crystal & symmetry & case & theory & remark & result \\
\hline
NH3 adsorbed on Ru(0001) precovered with 0.6 cymene per nm² & - & 1.59 nm² cell, cymene: p-cymene & optB88-vdW//rev-vdW-DF2 & the same calculation in rev-vdW-DF2 missed its lab check on clean surfaces; the clean surface's cell may differ in width & E$_{ads}$ − E$_{ads}$(clean surface), positive if weaker 0.15 eV \\
InGaZnO$_{4}$ with an amorphous structure & - & Zn atom (neighbours O at 1.88, 1.89, 1.97 and 2.13 Å; nearest metal Ga at 2.92 Å; 4.53 Å from the defect) at an O vacancy (charge +1; the missing O was bonded to 1 Ga and 2 Zn; nearest metals Zn at 1.8 Å, Ga at 1.8 Å, Zn at 2.3 Å, Zn at 2.6 Å and Zn at 3.2 Å) & LAK on r2SCAN geometries & a learned potential made the glass; it may ionize in a larger cell; this form is never the stable one in HSE06 & s-channel spin population in the atom's projector augmented-wave sphere 0.004 electrons; p contribution to the atom's net spin in its projector augmented-wave (PAW) sphere 0.003 electrons; net spin of d character in the atom's projector augmented-wave sphere 0.001 electrons \\
F adatom on Ir(111) already carrying 2.9 I atoms/nm² & - & simulation cell of 1.03 nm² in the surface plane & rev-vdW-DF2 & this method missed its lab check on clean surfaces & adsorption energy ΔE$_{ads}$ (exothermic negative) -3.89 eV; E$_{ads}$ − E$_{ads}$(clean surface), positive if weaker -0.25 eV \\
the gas-phase dissociative ionization e⁻ + SiH(SH) → SiH⁺ + SH + 2 e⁻ & - & - & ωB97M-V//ωB97X-D3(BJ) & not checked against measurements & thermodynamic energy threshold E$_{thr}$ at 0 K 11.60 eV \\
amorphous In-Zn-O with In:Zn = 1:2 & - & O atom (neighbours Zn at 1.97 Å (which has 4 O), Zn at 2.14 Å (4 O), In at 2.25 Å (6 O), In at 2.34 Å (5 O), In at 2.62 Å (6 O); 2.53 Å from the defect) at interstitial H (charge 0; as H on metal; nearest metals Zn at 1.8 Å, Zn at 2.0 Å, In at 2.2 Å, Zn at 3.1 Å and Zn at 3.1 Å) & r2SCAN meta-GGA & a learned potential made the glass; the structure isn't a minimum in HSE06; this form is never the stable one in HSE06 & ¹⁷O isotropic hyperfine coupling constant -17.2 MHz; oxygen-17 principal hyperfine parameter A of smallest magnitude -2.2 MHz; ¹⁷O hyperfine principal value (intermediate in magnitude) -2.6 MHz; ¹⁷O hyperfine principal value (largest in magnitude) -46.7 MHz \\
amorphous SiO$_{2}$ with 4.1×10¹⁴ OH/cm² & - & reaction C4H10O3P* + H* → C4H10 + HO3P* at a full inhibitor layer of butylphosphonic acid (bound by BuPO3H2 + OH* → PC4H10O3* + H2O; 3.4 per nm²), lateral cell area: 1.45 nm² & r2SCAN+rVV10 & one patch of a glass that a learned potential made; the slab has a lower form & atoms-in-molecules (AIM) charge of the reacting O atom at the transition state -1.55 e; atoms-in-molecules (AIM) charge of the reacting H atom at the transition state 0.26 e; atoms-in-molecules (AIM) charge of the reacting C atom at the transition state -0.32 e; atoms-in-molecules (AIM) charge of the reacting P atom at the transition state 3.52 e \\
the gas-phase reaction GaMe3(OMe2) → GaMe3 + Me2O & - & - & a collision-limit estimate on ωB97M-V//PBE0-D3(BJ) & not checked against measurements & log10(k∞,max/s⁻¹) at 200 °C 12.0; log10(k∞,max/s⁻¹) at 300 °C 13.0 \\
monoclinic ZrO$_{2}$ & - & As-for-Zr substitution, charge -2, spin 1/2, about C1 symmetry, nucleus: As with 2 O at 1.84 to 1.85 Å, part of the defect and with the most spin & DD-PBE0 on HSE06 geometries & this charge is never the stable one & ⁷⁵As nuclear quadrupole coupling constant -246 MHz; atomic spin population (Voronoi partitioning) 0.598 electrons \\
clean Cu(111) vs. amorphous SiO$_{2}$ with 4.1 OH/nm² & - & initial uptake of MoOCl4 with no inhibitor, under 10 Pa of precursor & transition-state theory on optB88-vdW//r2SCAN+rVV10 (no better than guessing on published processes) & r2SCAN+rVV10 missed its lab check on sticking probabilities; first steps on ideal surfaces, not a film's selectivity; one patch of a glass that a learned potential made; the slab has a lower form; this approach missed its lab check on selectivity; uptake on Cu(111) may be too high & log10 of the ratio of the uptake rate on Cu(111) to that on SiO$_{2}$ at 250 °C 1.1; log10 of the ratio of the uptake rate on Cu(111) to that on SiO$_{2}$ at 400 °C 1.4 \\
non-crystalline In–Ga–Zn oxide with [In]:[Ga]:[Zn] = 10:1:1 & - & In atom (bonded to 5 O and 1 H; to 6 O without the defect; 2.12 Å from the defect) at an O vacancy holding one H (charge +1; as H on metal; the missing O was bonded to 3 In; nearest metals In at 2.1 Å, In at 2.2 Å, In at 2.3 Å, In at 3.5 Å and In at 3.8 Å) & LAK on r2SCAN geometries & such values missed their lab check, which had only other elements; a learned potential made the glass & ¹¹⁵In NQCC (C_Q) -84 MHz \\
an interstitial O2 molecule in amorphous In-Ga oxide (In:Ga = 1:1) & - & at a site beside a void where it rests at charge 0 as a triplet O2 molecule, with O bonded to no metal, and O bonded to no metal & HSE06 (relaxed in HSE06) & a learned potential made the glass; not checked against measurements, and a related check on crystals missed; one site in one model & (0/2-) defect level below the bottom of the conduction band 0.14 eV; (0/-) defect level below the bottom of the conduction band 0.43 eV; (-/2-) defect level below the bottom of the conduction band -0.16 eV \\
a Si dangling bond (backed by two N and one O) near the interface of Si4O5N2 on Si(001) & - & 4.1 Å into the amorphous Si4O5N2 from interface 1, total charge 0, reaction: Si-Cl + H2O → Si-OH + HCl & r2SCAN+rVV10 & one path at one site in one model; an end point may not be fully relaxed; not checked against measurements & barrier height for the reverse reaction 0.78 eV \\
the gas-phase reaction Hf(vinyl)(OMe)3 → Hf(OMe)3 + vinyl & - & - & r2SCAN-D4//PBE0-D3(BJ) & not checked against measurements & bond dissociation energy at 298 K (as an enthalpy) 330.1 kJ mol⁻¹ \\
unsupported (11-20) nanosheet of 10 cation layers taken from the wurtzite polymorph of ZnO (P6_3mc) & - & surface excess of 1 O per 29 Å² on each side, as peroxo species & one-shot HSE06 on r2SCAN+rVV10 orbitals and geometries & not checked against measurements & E$_{surf}$ (mean of both faces, relative to the crystal and free O2 at 0 K) 1.6 J m⁻²; formation energy from bulk wurtzite (P63mc) and free O$_{2}$ molecules at 0 K 294.3 meV per cation; surface peroxide formation energy E$_{f}$ per extra O atom (bare slab reference, O$_{2}$ reservoir, negative if favorable) 1.055 eV; ionisation energy change ΔIE from the bare film (bulk band-edge reference, two-face average) 0.44 eV \\
amorphous In-Ga-Zn oxide (In:Ga:Zn = 1:3:2) & - & O atom (bonded to 1 In, 1 Ga and 1 Zn at 1.84 to 2.05 Å), defect-free, quenched sample 5 & HSE06 on r2SCAN geometries & such values missed their lab check; a learned potential made the glass; the sign means little, as η is near 1 & ¹⁷O quadrupolar coupling constant C_Q 4.84 MHz \\
β-Si$_{3}$N$_{4}$ & No. 176 & C-for-Si substitution paired with a B-for-Si substitution, charge 0, C1 symmetry, local vibrational mode: the 2nd highest of 5 & r2SCAN meta-GGA & may lie within the host's longitudinal optical band & fractional contribution of the defect's carbon atom to the kinetic energy of the mode 0.50; modal KE fraction (N neighbour, 1.42 Å from defect C) 0.13; modal KE fraction (N neighbour, 1.34 Å from defect C) 0.05; modal KE fraction (N neighbour, 1.44 Å from defect C) 0.04; modal KE fraction (N neighbour, 1.56 Å from defect B) 0.03; angle of the mode eigenvector to the crystallographic c axis at the defect's carbon atom 3 degrees \\